Q: What does ωB97X-D3(BJ) give for the insertion reaction RhH(CO)4 + SiF2 → Rh(SiHF2)(CO)4 in the gas phase?
A: The entropy of activation at 298 K with respect to the free reactants (singlet channel, 1 bar standard state) is -166.5 J/(mol K) and the zero-point energy of the singlet transition state relative to the separated reactants is 4.0 kJ/mol.

Task: estimate the r²SCAN+rVV10 result for a freestanding (-111)-oriented monoclinic Hf0.5Zr0.5O2 (P21/c) thin film with a thickness of 6 cation layers (Hf and Zr in alternate planes, bare, 2 Lu on Hf sites and 1 O vacancy per 44 Å² cell, dopants in the second cation layer) (remark: not checked against measurements; includes a move of the O vacancy to the surface).
Answer: Lu solution energy with bixbyite Lu2O3 as source and monoclinic HfO2 as sink 0.188 eV per Lu and change in vacuum-level offset upon doping (face nearer the dopants minus far face) -0.75 eV

Q: What does rev-vdW-DF2 give for Si3H8 on Co/Si-terminated CoSi(100) with 0.6 iPr-dad nm⁻² preadsorbed (1.56 nm² cell, iPr-dad: 1,4-diisopropyl-1,4-diazabutadiene) (remark: an adsorbate has partly split; an adsorbed state may be short-lived; it may split as it lands)?
A: The closest Si(ads)–Co(surf) contact is 2.29 Å, the closest H(ads)–Co(surf) contact is 1.52 Å, the shortest bond from adsorbate Si to surface Si is 2.42 Å, the longest Si–H bond in the adsorbed species is 1.88 Å and the maximum Si-Si bond length within the adsorbate is 2.68 Å.

Q: What does RPBE on rescaled r²SCAN geometries (VASP) give for substitutional Pd solute on the Ag site at a coherent (111) twin boundary in cubic Ag (space group Fm-3m) (bulk site taken as the zero of energy) (remark: not checked against measurements)?
A: The site energy at 0.0 Å from the fault center (hexagonal stacking) is 0.011 eV and the segregation energy in a cubic-stacked layer 2.4 Å from the fault centre is 0.006 eV.

Task: estimate the r2SCAN meta-GGA result for an In atom (bonded to 6 O; to 5 O without the defect; 2.68 Å from the defect) at interstitial H (charge -1; as a hydroxyl; nearest metals In at 2.4 Å, Zn at 2.5 Å, In at 2.7 Å, In at 2.9 Å and In at 2.9 Å) in a-InZnO (In:Zn = 5:1) (remark: not checked against measurements; a learned potential made the glass; it may ionize in a larger cell; metals trap two of the electrons, and in HSE06 such forms are almost never as stable as charge +1; without the cell's charged background, about 0.2 eV higher per unit of positive charge; with the core hole its sign may differ).
Answer: initial-state indium 1s core-electron binding energy minus its mean value in the film without defects 0.22 eV and In 1s BE shift (initial state only, same atom, defective minus pristine) -0.10 eV

Task: estimate the PBEsol on rescaled r²SCAN geometries result for an unsupported 1.13-nm-thick nanosheet with (11-20) faces, made of hexagonal MoP (space group P-6m2) (thickness: 7 atomic layers, top-side adsorbate: ordered H at 5.6 atoms/nm², temperature: 300 K, transport direction: [0001]) (remark: not checked against measurements; functionals differ widely on its moments).
Answer: width-normalised ballistic conductance for a chemical potential shift of -0.2 eV 6.54 G₀/nm, width-normalised ballistic conductance for a chemical potential shift of -0.1 eV 6.61 G₀/nm, width-normalised ballistic conductance for a chemical potential shift of +0.1 eV 8.05 G₀/nm and width-normalised ballistic conductance for a chemical potential shift of +0.2 eV 6.65 G₀/nm

Q: What does r2SCAN meta-GGA give for a Ga atom (bonded to 5 O; 3.69 Å from the defect) at interstitial H (charge -1; as H on metal; nearest metals Zn at 1.7 Å, Zn at 1.7 Å, Ga at 3.1 Å, Ga at 3.2 Å and Ga at 3.4 Å) in amorphous Ga-Zn oxide (Ga:Zn = 1:1) (remark: such values missed their lab check; a learned potential made the glass; usually not the lowest form at this charge)?
A: The NQCC C_Q for Ga-71 is -19.2 MHz and the electric-field-gradient (EFG) asymmetry η is 0.80.

Q: What does PBEsol ΔSCF on r²SCAN+rVV10 geometries give for an F atom (bonded to 2 Hf of the surface) of reacted XeF2 (split into Xe (with no bond to the surface) and 2 × F (on Hf)) on amorphous HfO2 with 6.7 F per nm² (coverage 0.84 per nm²) (remark: its lab check passed, but had no case like this; one small patch, and a learned potential made the glass; the surface is metastable, as it has a lower form; other products may be lower)?
A: The F 1s BE (vs. E_vac of the adsorbate-free surface, one-point calibration to experiment) is 691.48 eV.

Q: What does HISS give for C on O's site in rutile SnO2 (space group P42/mnm) (net spin 0 μB at charge +6 and 1 μB at charge +5) (remark: it has rearranged away from the named sites; the same atoms are lower as another defect; one charge is never the lowest (negative U); an unsure charge correction; this method missed its lab check)?
A: The (6+/5+) CTL above the VBM is 2.15 eV and the (6+/5+) CTL below the CBM is 1.90 eV.

Task: estimate the HSE06 hybrid DFT result for H_i in hexagonal GeO2 (net spin moment: 0 μB for charge +1, 1 μB for charge 0) (remark: one charge is never the lowest (negative U); the carrier changes its orbital on the way; from an extrapolated curve; such barriers missed their lab check, and real ones can be far lower).
Answer: classical e⁻ capture barrier (CCD curve crossing, q_initial = +1) 0.40 eV, Marcus electron-capture barrier, q = +1 0.39 eV and non-radiative hole-capture barrier by Marcus theory, starting from charge state 0 0.94 eV

Q: What does r²SCAN on r²SCAN+rVV10 geometries give for an N atom (bonded to N and C, and to Si of the surface) of intact adsorbed benzotriazole on bare CoSi2(111), ending in a Si-Co-Si trilayer (coverage 0.91 per nm²)?
A: The Q_Bader of N (ground state) is -0.97 e, the Bader atomic charge q(N) in the core-hole final state, hole charge counted is -1.00 e and the increase in the adsorbate's Bader electron population with the core hole (an overestimate of the charge transfer) is 0.87.

Q: What does ωB97M-V//ωB97X-D3(BJ) give for the reactant complex of the gas-phase protolysis Ta((CH3)3CN)(N(CH3)2)3 + HCOOH → Ta((CH3)3CN)(N(CH3)2)2(HCOO) + HN(CH3)2 (2S+1 = 1) (remark: not checked against measurements)?
A: The enthalpy relative to the separated reactants at 298 K is -42.8 kJ/mol.

Task: estimate the HSE06-D3//r²SCAN+rVV10 result for SiMe3(NMe2) adsorbed on AlN(0001), with OH on three in four of the top Al atoms and H2O on the rest (coverage 1.00 per nm², intact) (remark: not checked against measurements; the slab has an unscreened polarization field; the surface is metastable, as it has a lower form).
Answer: ΔE_ads (negative means binding) -0.69 eV

Task: estimate the rev-vdW-DF2 result for an ordered monolayer of the sulfonic acid C4H10O3S (R-SO3H → RSO3* + ½ H2, R = butyl) on bare TiN(100) surface (molecules packed at 3.2 per nm², 2 to a cell) (remark: this kind of calculation missed its lab check).
Answer: monolayer height, measured from the uncoated surface's highest atom to the molecules' highest atom with H omitted 6.1 Å

Q: What does LAK on r²SCAN geometries give for an O atom (bonded to 3 Ga; 2.97 Å from the defect) at an O vacancy (charge +2; the missing O was bonded to 2 Ga and 1 Zn; nearest metals Ga at 2.5 Å, Zn at 2.7 Å, Ga at 2.7 Å, Ga at 2.9 Å and Ga at 3.1 Å) in amorphous oxide with a metal composition of In:Ga:Zn = 1:2:1 (remark: such values missed their lab check; a learned potential made the glass)?
A: The nuclear quadrupole coupling constant C_Q of ¹⁷O is 5.88 MHz.

Task: estimate the harmonic transition-state theory on RPBE//rev-vdW-DF2 result for the elementary step *(CH3)3CNH2 → *CH3C(CH2)(CH3)NH2 + *H on Ru(0001) in the presence of 1.9 adsorbed MeCp per nm² (slab area 1.59 × 10⁻¹⁴ cm² per cell) (remark: may be too fast, as any rise to the separated fragments isn't counted; the reactant is unbound in this method, so this means little).
Answer: log₁₀ of the forward rate constant k_f (s⁻¹) at 200 °C 2.3, log₁₀ of the forward rate constant k_f (s⁻¹) at 300 °C 4.0 and log₁₀ of the forward rate constant k_f (s⁻¹) at 400 °C 5.3

Q: What does RPBE give for the (33-65) twin boundary in WC-type TaN (remark: not checked against measurements; a lower structure may exist)?
A: The E_GB is 2.813 J m-2.

Q: What does r2SCAN meta-GGA give for B_O in tetragonal Zn2SnO4 (space group P4122) (occupying Wyckoff position 8d, a site with 2 Zn and 2 Sn contacts averaging 2.11 Å) (remark: this charge state isn't settled)?
A: The Bader charge of the B atom in charge state +1 is 1.39 e.

Q: What does HSE06 on r²SCAN geometries give for AlN:Te (P63mc, [Te] = 3.0×10²¹ cm⁻³, 6.25% of N sites) (periodic charge-neutral doping, pristine r2SCAN lattice constants, SOC not included) (remark: not checked against measurements; the structure may be peculiar to so small a cell; the conduction band edge is ill-defined)?
A: The dopant-induced shift of the lowest split conduction-band-edge level in the minority spin channel is -0.899 eV, the spectral weight of the lowest level of the split conduction band edge (minority spin) is 38 %, the ΔE on doping, 2nd-lowest split CBM level (minority spin) is 0.585 eV and the host CBM character of the second-lowest CBM-derived minority-spin level is 42 %.

Task: estimate the r²SCAN on HSE06 geometries result for Be on In's site in bixbyite In2O3 (space group Ia-3) (charge +1, spin 1, on the In site with 6 O at a mean 2.19 Å, about C1 symmetry, nucleus: In with 6 O at 2.12 to 2.27 Å, 2.23 Å from the atom with the most spin) (remark: a lower, rearranged state exists; the isotropic part lacks core polarization).
Answer: isotropic hyperfine coupling constant a_iso for ¹¹⁵In -37.5 MHz and axial component of the ¹¹⁵In hyperfine tensor, (A∥ − a_iso)/2 -1.34 MHz

Q: What does r²SCAN ΔSCF on r²SCAN+rVV10 geometries give for an Al atom (in C4H10AlO; bonded to O and C, and to 2 Pt of the surface) of the adsorbed product of the step AlMe2(OiPr) → AlMe(OiPr)* + Me* on pristine Pt(111) (surface concentration Γ = 0.94 nm⁻²) (remark: its lab check passed, but had no case like this; the program warned about the relaxation's electronic state; its calibration, in a metal, may not carry over; the product may have lower forms)?
A: The Al 2p3/2 BE (vs. E_F, one-point calibration to experiment) is 72.41 eV.

Task: estimate the LC-ωPBE-D3(BJ)/SMD//B3LYP-D4 with no outer waters result for the aqueous conversion of [Y(H2PO4)2(H2O)6]⁺ (square antiprismatic, singlet, ligand bound by 2 phosphoryl O, protonated at phosphoryl O ×4) to [Y(H2PO4)2(H2O)5]⁺ (dodecahedral, singlet, ligand bound by 2 phosphoryl O and 1 phosphoryl OH, protonated at coordinated phosphoryl O and phosphoryl O ×3) (balanced by liquid water; ligand, in any protonation state: phosphate) (remark: not checked against measurements).
Answer: ΔG⦵ at 25 °C 10.2 kJ/mol

Task: estimate the r2SCAN meta-GGA result for an extra La atom in amorphous Ti35Al15N50 (relaxed from the largest voids, mean over sites) (remark: a learned potential made the glass).
Answer: net Bader charge on La at the saddle point of the lowest-barrier jump 1.64 e, Bader volume of La at the saddle point of the lowest-barrier hop 19.3 Å^3, m_La at the transition state (TS) of the lowest-barrier hop 0 μB and closest-atom distance from La at the transition state of the lowest-barrier diffusion hop 2.35 Å

Task: estimate the HSE06 on r²SCAN geometries result for a Ga atom (neighbours O at 1.85, 1.87 and 1.89 Å; nearest metal Zn at 2.87 Å; 1.76 Å from the defect) with the most spin in its sphere at an O vacancy with one H 2.5 Å away (charge 0; as H on metal; the missing O was bonded to 1 In, 1 Ga and 2 Zn; the metals nearest to the vacant site are Ga at 1.8 Å, Zn at 2.1 Å, In at 2.4 Å, Zn at 2.5 Å and Ga at 3.3 Å) in amorphous oxide with a metal composition of In:Ga:Zn = 1:1:4 (remark: not checked against measurements; a learned potential made the glass; this method's Ga and In couplings were 30 to 70% too small in two measured radicals; the isotropic part lacks core polarization; this form is never the stable one in HSE06).
Answer: isotropic hyperfine parameter for ⁶⁹Ga 1793 MHz, smallest-magnitude principal value of the ⁶⁹Ga hyperfine tensor 1720 MHz, intermediate-magnitude ⁶⁹Ga A-tensor principal component 1721 MHz and ⁶⁹Ga hyperfine principal value (largest in magnitude) 1939 MHz

Task: estimate the r2SCAN meta-GGA result for an O atom (neighbours Ga at 1.93 Å (which has 4 O), Ga at 1.97 Å (5 O), Ga at 1.99 Å (3 O), Zn at 2.07 Å (4 O); 3.2 Å from the defect) at an O vacancy holding one H (charge 0; as H on metal; the missing O was bonded to 3 Ga; nearest metals Ga at 1.7 Å, Ga at 2.0 Å, Ga at 2.0 Å, Zn at 3.5 Å and Ga at 3.5 Å) in a-GaZnO (Ga:Zn = 2:1) (remark: not checked against measurements; a learned potential made the glass; this form is never the stable one in HSE06).
Answer: one-third of the trace of the ¹⁷O hyperfine tensor -58.0 MHz, ¹⁷O hyperfine principal value (smallest in magnitude) -51.0 MHz, intermediate-magnitude principal value of the ¹⁷O hyperfine tensor -51.1 MHz and principal ¹⁷O hyperfine coupling constant of largest magnitude -71.8 MHz

Q: What does rev-vdW-DF2 give for an ordered monolayer of the carboxylic acid C9H18O2 (R-COOH → RCOO* + ½ H2, R = octyl) on pristine Ir(111) (remark: this kind of calculation missed its lab check)?
A: The optimal packing density among 3.93, 4.49 and 5.24 (lowest energy per molecule) is 3.93 molecules/nm².

Q: What does B3LYP-D4/C-PCM give for the second transition state in the aqueous oxidation of the Si-Si bond of SiHF-Si on an edge of a ten-atom cage cut from silicon and capped with H, as on a (100) face (a cluster model of silicon) by peracetic acid with HF (3 further explicit waters, etchant at 1 mol/L, its parts already together, multistep oxidation; at this point: Si-O forms, Si-Si breaks, O-O breaks and H transfer)?
A: The length of the Si–Si bond to the leaving group is 2.453 Å and the absolute value of the imaginary frequency is 466 cm⁻¹.

Q: What does r²SCAN ΔSCF on r²SCAN+rVV10 geometries give for an In atom (bonded to 2 O of the surface) of the adsorbed product of the step O-H* + InCp → O-In* + CpH on hydroxylated wurtzite ZnO(0001) surface with 5.6 OH per nm² in bridge sites (surface concentration Γ = 0.92 nm⁻²) (remark: not checked against measurements; the slab has an unscreened polarization field; the product may have lower forms)?
A: The core-level In 3d5/2 binding-energy shift (relative to In bonded to 5 C in gaseous InCp) is -2.91 eV, the initial-state part of the In 3d5/2 shift (relative to In bonded to 5 C in gaseous InCp) is -1.59 eV and the final-state (screening) part of the In 3d5/2 shift (relative to In bonded to 5 C in gaseous InCp) is -1.32 eV.

Q: What does LAK on r²SCAN geometries give for an H atom (of a hydroxyl; nearest O at 0.983 and 1.94 Å; its O has Ga at 2.05 Å (which has 3 O), Zn at 2.11 Å (4 O), In at 2.34 Å (6 O)) at interstitial H (charge -1; as a hydroxyl; nearest metals Ga at 2.3 Å, Zn at 2.4 Å, Zn at 2.7 Å, In at 2.8 Å and Ga at 2.8 Å) in amorphous oxide with a metal composition of In:Ga:Zn = 1:3:2 (remark: such values missed their lab check, which had only other elements; a learned potential made the glass; metals trap two of the electrons, and in HSE06 such forms are almost never as stable as charge +1; includes a lasting rearrangement of the glass)?
A: The quadrupolar coupling C_Q(²H) is 0.239 MHz and the electric-field-gradient (EFG) asymmetry η is 0.08.

Q: What does r²SCAN ΔSCF on r²SCAN+rVV10 geometries give for a surface O atom (bonded to H and 2 La, and to Al of the adsorbate; 0.2 Å above the adsorbate-free surface's top heavy atom) beside the adsorbed product of the step O-H* + AlMe3 → O-AlMe2* + CH4 on hydroxylated (0001) surface of hexagonal La2O3 with 10.0 OH groups per nm² (surface concentration Γ = 0.83 nm⁻²) (remark: its lab check passed, but had no case like this; one of several forms of this termination; the surface is metastable, as it has a lower form; the product may have lower forms; a little less sure, as it converged slowly)?
A: The O 1s BE (vs. E_vac of the adsorbate-free surface, one-point calibration to experiment) is 535.46 eV.

Q: What does PBE0-D3(BJ)//ωB97X-D3(BJ) give for Sc(N(CH3)2)3 + H → Sc(CH3NCH2)(N(CH3)2)2 + H2 in the gas phase (remark: the same calculation in ωB97M-V missed its lab check on transition metals' reaction enthalpies)?
A: The heat of reaction ΔH at 298 K is -86.8 kJ/mol.

Q: What does DFT (PBEsol) give for randomly distributed Mo_Si substitutional defects in tetragonal MoSi2 (space group I4/mmm) (5.8 per 100 lattice sites, i.e. 9% of the Si sublattice, ferromagnetic initialization) (remark: run without spin, though such a defect may be magnetic; relaxed without spin)?
A: The electronic density of states at the Fermi energy, N(E_F) is 0.26 states/(eV atom).